RTA (rubidium titanyl arsenate) was studied in GGA-PBEsol, where its electronic dielectric constant equals 3.89.

Ca3Al2Si3O12 in Ia-3d was studied in HSE, where its lattice parameter a equals 11.849 angstrom. Experimentally, it has a = 11.85 Å (grossularite).